Simulation summary

Q: What does r2SCAN give for the $\mathrm{V_{O}}$–$\mathrm{V_{O}}$ pair in cubic yttrium oxide (Ia$\bar{3}$) (charge state 0) (remark: such values missed their lab check)?
A: The initial-state O 1s core-level binding energy shift relative to the pristine crystal for an atom 3.3 Å from the defect center is -0.01 eV, the initial-state ΔE$_{B}$(O 1s) w.r.t. perfect crystal (avg. of 2 atoms at r = 3.5 Å from defect center, lower-valued of 2 site types at this r) is 0.06 eV, the initial-state ΔE$_{B}$(O 1s) w.r.t. perfect crystal (avg. of 2 atoms at r = 3.5 Å from defect center, higher-valued of 2 site types at this r) is 0.12 eV, the O 1s ΔBE (initial state, defective minus perfect crystal, 2-atom average at 4.2 Å from the defect center) is 0.01 eV, the O 1s ΔBE (initial state, defective minus perfect crystal, 2-atom average at 4.3 Å from the defect center) is 0.06 eV and the O 1s ΔBE (initial state, defective minus perfect crystal, 2-atom average at 5.9 Å from the defect center) is 0.08 eV.

Task: estimate the HSE06 on r2SCAN geometries result for a Zn atom (bonded to 3 O at 1.82 to 1.96 Å) in non-crystalline Ga-Zn oxide of metal composition Ga:Zn = 1:5 (defect-free quenched configuration #7) (remark: such values missed their lab check; a learned potential made the glass).
Answer: C_Q(⁶⁷Zn) 55.7 MHz

Task: estimate the transition-state theory on RPBE with PBEsol's prefactor result for one Sn adatom at the triangular-microfaceted B step of the Pt(111) surface (remark: the same calculation in r2SCAN+rVV10 missed its lab check on barriers).
Answer: Γ$_{hop}$ per path on the terrace at 25 °C 9.2e+08 s⁻¹, Γ$_{hop}$ per path on the terrace at 100 °C 4.2e+09 s⁻¹, Γ$_{hop}$ per path on the terrace at 250 °C 2.4e+10 s⁻¹ and Γ$_{hop}$ per path on the terrace at 400 °C 6.3e+10 s⁻¹

Q: What does r2SCAN+rVV10 give for (Li, Si)-codoped GaN in the rocksalt structure (4.17% and 8.33% of cation sites, respectively) (fully relaxed, single Ga$_{42}$Si$_{4}$Li$_{2}$N$_{48}$ SQS)?
A: The average Bader charge of Ga is 1.76 e, the average Bader charge of Li is 0.89 e, the average Bader charge of Si is 3.11 e and the average Bader charge of N is -1.83 e.